First-principles data

reaction Cu(hfac)(cod)* → Cu(CF3C(O)CC(CF3)O)(cod)* + H* on Al-terminated θ-CuAl2(001) precovered with 3.8 CH3 per nm², 1.83 nm² cell, cod: 1,5-cyclooctadiene, hfac: hexafluoroacetylacetonate / harmonic transition-state theory on rev-vdW-DF2 (remark: this method missed its lab check on clean surfaces' barriers; the surface itself rearranges; a bond is so stretched that an adsorbate may be little more than its pieces; an adsorbed state may be short-lived; it may split as it lands; the search may have missed a lower arrangement of the layer; may be too fast, as any rise to the separated fragments isn't counted) / log10 k_f(200 °C) in s⁻¹: -11.0 / log10 k_f(300 °C) in s⁻¹: -6.6 / log10 k_f(400 °C) in s⁻¹: -3.6
GaN (gallium(III) nitride), pair made of the N vacancy and a substitutional P impurity at the N site, charge -1, Cs symmetry, local vibrational mode: the 2nd highest of 3, in a phonon gap / HSE06 at r2SCAN's lattice (remark: its lab check passed, but had no case like this) / harmonic wavenumber: 438 cm-1
amorphous In-Zn oxide (In:Zn = 1:3), O atom (bonded to 2 In and 2 Zn; 2.92 Å from the defect) at an O vacancy with one H 3.2 Å away (charge -1; as H on metal; the missing O was bonded to 4 Zn; the metals nearest to the vacant site are Zn at 1.5 Å, Zn at 1.6 Å, Zn at 2.0 Å, Zn at 2.7 Å and Zn at 3.2 Å) / r²SCAN (remark: such values missed their lab check; a learned potential made the glass; it may ionize in a larger cell; metals trap two of the electrons, and in HSE06 such forms are almost never as stable as charge +1) / electric quadrupole coupling constant C_Q of the O-17 nucleus: 2.98 MHz / asymmetry parameter of the nuclear quadrupole interaction: 0.14
otherwise adsorbate-free Si(001)-(2×1) slab containing rebonded SB steps, reaction GeH3* → GeH2* + H* (decomposition of an adsorbed fragment; the group's H moves to a surface Si atom that is two bonds from its site, and its Ge atom bonds to a surface Si atom that is bonded to its site) at two neighbouring rebonded atoms at a step's foot (Si-GeH3 and Si-H), 4.73 nm² cell / r2SCAN+rVV10 (remark: this method missed its lab check on barriers; a bare dimer is flat rather than buckled in some state; a spin crossing wasn't calculated; its electronic state is in doubt; the steps were kept buckled, though a level form with spins is lower in some methods) / activation energy: 0.57 eV / reverse barrier: 1.39 eV
zircon-type ZrSiO4, substitutional C impurity at the O site / HSE (remark: the host's gap may be too narrow) / trap level E_t − E_v (+/0): 2.95 eV / trap depth E_c − E_t (+/0): 3.51 eV / trap level E_t − E_v (0/-): 3.43 eV / trap depth E_c − E_t (0/-): 3.02 eV / trap level E_t − E_v (-/2-): 4.35 eV / trap depth E_c − E_t (-/2-): 2.10 eV
gas-phase ion-pair formation e⁻ + HfCl3(NMe2) → HfCl3⁻ + NMe2⁺ (rearranged) + e⁻ / B2GP-PLYP-D3(BJ)//ωB97X-D3(BJ) (remark: not checked against measurements) / 0 K thermochemical limit for the reaction: 8.73 eV
Cl-covered In0.5Ga0.5As(110) at a coverage of 8.2 Cl atoms/nm², starting from the clean surface, reaction 1/2 Cl2(g) → Cl(surface), 1.46 nm² cell / HSE06//r2SCAN+rVV10 (remark: r2SCAN+rVV10 missed its lab check on metals; a rebuilt layer, which a real surface needn't reach; the alloy is an ordered stand-in) / mean ΔE_rxn from zero up to this coverage: -1.57 eV / coverage-averaged reaction energy, 5.5 nm⁻² → this coverage: -1.26 eV
C (carbon) [P63/mmc], graphitic structure, in shear on (10-10) along [-12-10], other stresses relaxed / rev-vdW-DF2 (remark: the same calculation in r2SCAN+rVV10 missed its lab check; in r2SCAN+rVV10 an instability sets in before the peak) / ideal shear strength (first maximum of the true stress): 107.7 GPa